Computed values

- Ba₂HgSe₂F₂ (space group P-4m2): PBEsol (remark: without LO-TO splitting) highest Γ-point phonon frequency 267 1/cm
- lithium cadmium gallium sulfide (LiCd₂GaS₄) (space group I-4), +3% equibiaxial strain in (001): HSEsol computed minimum vertical band gap 2.644 eV
- SnO₂ (tin dioxide) (space group P2₁/c): HSE06 (remark: doubtful) hole eff. mass (directional harmonic avg.) 2.673 m_0
- strontium tin fluoride (SrSnF₆) (space group R-3): PET-MAD-S 1.6 (machine-learned potential) (remark: doubtful: it relaxed to a cell whose proportions differ from the given one's by over 8%) formation enthalpy -3.34 eV atom⁻¹
- C₈H₈N₂S₂ (space group C2/c), under 3 GPa: GW (G0W0@PBEsol) computed minimum vertical band gap 2.390 eV
- Ca₂CdAsBi (space group Cmc2₁): SOGGA (remark: doubtful: it includes the strain energy of another functional's geometry) formation enthalpy -0.76 eV atom⁻¹
- Kr (krypton) (space group Fm-3m), under 4 GPa: LDA Voigt–Reuss–Hill shear modulus 11.60 GPa, aggregate Young's modulus Y (VRH) 30.68 GPa, single-crystal elastic constant C11 37.28 GPa, single-crystal elastic constant C12 24.51 GPa, single-crystal elastic constant C44 17.29 GPa
- scandium iron zinc germanide (Sc₂FeZn₄Ge₂) (space group I4/mmm), spin-polarized, FM: HSE06 magnetic moment per atom 0.26 μB/atom